| Compound | System | Method | Remark | Result |
|---|---|---|---|---|
| Y-substituted InGaZnO4 (R3m, 11.1% of the In sublattice, 1.4×10²¹ cm⁻³) | gallium and zinc occupying different crystal layers, neutral dopant superlattice, r2SCAN cell parameters of the undoped host, SOC excluded | HSE06 on r²SCAN geometries | not checked against measurements | doped-to-undoped conduction band velocity ratio at the filling level for one electron per dopant, corrected for supercell band folding 1; Bloch character of the unfolded conduction band at the filling level for one electron per dopant atom 96 %; projection of the conduction band onto Y atoms at the Fermi energy for one electron per dopant atom 0.7 %; host CB weight on the substitution site before doping (at EF for one electron per dopant) 2.9 % |
| Ga-doped InSb (F-43m, 4.5×10²⁰ cm⁻³, 3.12% of In sites substituted) | neutral dopants in a periodic supercell, lattice constants fixed at the undoped r2SCAN+rVV10 values, without SOC | TASK on r²SCAN geometries | not checked against measurements | doped-to-undoped conduction band velocity ratio at the filling level for one electron per dopant, corrected for supercell band folding 1.01; Bloch character of the unfolded conduction band at the filling level for one electron per dopant atom 99 %; projection of the conduction band onto Ga atoms at the Fermi energy for one electron per dopant atom 3.2 %; host CB weight on the substitution site before doping (at EF for one electron per dopant) 1.5 % |
| C-doped AlSb (F-43m, 2.7×10²⁰ cm⁻³, 1.56% of Sb sites substituted) | neutral dopants in a periodic supercell, lattice constants fixed at the undoped r2SCAN+rVV10 values, without SOC | LAK on r²SCAN geometries | not checked against measurements | Fermi velocity relative to that of the undoped band, corrected for supercell zone folding 0.98; unfolded-band spectral weight at kF 95 %; proportion of the band's wavefunction weight on C sites at E = EF 0.4 %; replaced-atom character of the undoped band at the Fermi surface 1.3 % |
| Ge-doped InSb (F-43m, 9.0×10²⁰ cm⁻³, 6.25% of Sb sites substituted) | neutral dopants in a periodic supercell, lattice constants fixed at the undoped r2SCAN+rVV10 values, without SOC | TASK on r²SCAN geometries | not checked against measurements | Fermi velocity relative to that of the undoped band, corrected for supercell zone folding 1.01; unfolded-band spectral weight at kF 94 %; proportion of the band's wavefunction weight on Ge sites at E = EF 6.0 %; replaced-atom character of the undoped band at the Fermi surface 4.9 % |
| 2H-WSe2 (P63/mmc) with Br on 2.08% of the Se sites (6.7×10²⁰ cm⁻³) | bulk layered crystal, periodic array of neutral dopants, at the undoped r2SCAN+rVV10 lattice, no spin-orbit coupling | LAK on r²SCAN+rVV10 geometries | not checked against measurements | Fermi velocity relative to that of the undoped band, corrected for supercell zone folding 0.90; unfolded-band spectral weight at kF 83 %; proportion of the band's wavefunction weight on Br sites at E = EF 2.3 %; replaced-atom character of the undoped band at the Fermi surface 0.5 % |
| Ca-substituted InP (F-43m, In-site dopant fraction 6.25%, dopant concentration 1.2×10²¹ cm⁻³) | neutral dopants in a periodic supercell, lattice constants fixed at the undoped r2SCAN+rVV10 values, without SOC | TASK on r²SCAN geometries | not checked against measurements | Fermi velocity relative to that of the undoped band, corrected for supercell zone folding 0.71; unfolded-band spectral weight at kF 77 %; proportion of the band's wavefunction weight on Ca sites at E = EF 3.5 %; replaced-atom character of the undoped band at the Fermi surface 1.6 % |
| anatase TiO2 (I41/amd) with W on 3.12% of the Ti sites (9.1×10²⁰ cm⁻³) | periodic array of neutral dopants, at the undoped r2SCAN lattice, no spin-orbit coupling | TASK on r²SCAN geometries | not checked against measurements | Fermi velocity relative to that of the undoped band, corrected for supercell zone folding 0.99; unfolded-band spectral weight at kF 95 %; proportion of the band's wavefunction weight on W sites at E = EF 8.3 %; replaced-atom character of the undoped band at the Fermi surface 3.0 % |
| Sb-substituted Zn2SnO4 (P4122) (6.25% Sn-site substitution, [Sb] = 7.7×10²⁰ cm⁻³) | periodic charge-neutral doping, pristine r2SCAN lattice constants, SOC not included | r2SCAN meta-GGA | not checked against measurements | Fermi velocity relative to that of the undoped band, corrected for supercell zone folding 1; unfolded-band spectral weight at kF 96 %; proportion of the band's wavefunction weight on Sb sites at E = EF 4.5 %; replaced-atom character of the undoped band at the Fermi surface 1.3 % |
| Sb-doped rutile GeO2 (P42/mnm) with 4.17% of the Ge sites substituted (1.5×10²¹ cm⁻³) | periodic charge-neutral doping, pristine r2SCAN lattice constants, SOC not included | TASK on r²SCAN geometries | not checked against measurements | Fermi velocity relative to that of the undoped band, corrected for supercell zone folding 1.03; unfolded-band spectral weight at kF 85 %; proportion of the band's wavefunction weight on Sb sites at E = EF 12 %; replaced-atom character of the undoped band at the Fermi surface 2.4 % |
| 2H-MoS2 (P63/mmc) with Se on 6.25% of the S sites (2.3×10²¹ cm⁻³) | bulk layered crystal, periodic array of neutral dopants, at the undoped r2SCAN+rVV10 lattice, no spin-orbit coupling | HSE06 on r²SCAN+rVV10 geometries | not checked against measurements | doped-to-undoped conduction band velocity ratio at the filling level for one electron per dopant, corrected for supercell band folding 1.05; Bloch character of the unfolded conduction band at the filling level for one electron per dopant atom 98 %; projection of the conduction band onto Se atoms at the Fermi energy for one electron per dopant atom 2.4 %; host CB weight on the substitution site before doping (at EF for one electron per dopant) 1.8 % |
| GaP (F-43m) with In on 3.12% of the Ga sites (7.7×10²⁰ cm⁻³) | periodic array of neutral dopants, at the undoped r2SCAN lattice, no spin-orbit coupling | LAK on r²SCAN geometries | not checked against measurements | doped-to-undoped conduction band velocity ratio at the filling level for one electron per dopant, corrected for supercell band folding 0.98; Bloch character of the unfolded conduction band at the filling level for one electron per dopant atom 97 %; projection of the conduction band onto In atoms at the Fermi energy for one electron per dopant atom 1.6 %; host CB weight on the substitution site before doping (at EF for one electron per dopant) 1.9 % |
| GaSb (F-43m) with Ge on 6.25% of the Ga sites (1.1×10²¹ cm⁻³) | periodic array of neutral dopants, at the undoped r2SCAN+rVV10 lattice, no spin-orbit coupling | LAK on r²SCAN geometries | not checked against measurements; the mass is rough, as the band is strongly mixed | Fermi velocity relative to that of the undoped band, corrected for supercell zone folding 0.99 |
| Sb-doped InP (F-43m, 3.1×10²⁰ cm⁻³, 1.56% of P sites substituted) | neutral dopants in a periodic supercell, lattice constants fixed at the undoped r2SCAN+rVV10 values, without SOC | TASK on r²SCAN geometries | not checked against measurements | doped-to-undoped conduction band velocity ratio at the filling level for one electron per dopant, corrected for supercell band folding 1; Bloch character of the unfolded conduction band at the filling level for one electron per dopant atom 98 %; projection of the conduction band onto Sb atoms at the Fermi energy for one electron per dopant atom 0.4 %; host CB weight on the substitution site before doping (at EF for one electron per dopant) 0.7 % |
| 2H-WSe2 (P63/mmc) with Te on 2.08% of the Se sites (6.7×10²⁰ cm⁻³) | bulk layered crystal, periodic array of neutral dopants, at the undoped r2SCAN+rVV10 lattice, no spin-orbit coupling | r²SCAN on r²SCAN+rVV10 geometries | not checked against measurements | doped-to-undoped conduction band velocity ratio at the filling level for one electron per dopant, corrected for supercell band folding 1; Bloch character of the unfolded conduction band at the filling level for one electron per dopant atom 98 %; projection of the conduction band onto Te atoms at the Fermi energy for one electron per dopant atom 1.1 %; host CB weight on the substitution site before doping (at EF for one electron per dopant) 0.5 % |
| Si3Ge (P-4m2) with Ga on 0.694% of the Si sites (2.5×10²⁰ cm⁻³) | ordered alloy, periodic array of neutral dopants, site beside 2 Si and 2 Ge, at the undoped r2SCAN lattice, site symmetry mm2, no spin-orbit coupling | TASK on r²SCAN geometries | not checked against measurements; another form is close in energy, and other methods may prefer it | Fermi velocity relative to that of the undoped band, corrected for supercell zone folding 0.98; unfolded-band spectral weight at kF 94 %; proportion of the band's wavefunction weight on Ga sites at E = EF 2.2 %; replaced-atom character of the undoped band at the Fermi surface 0.5 % |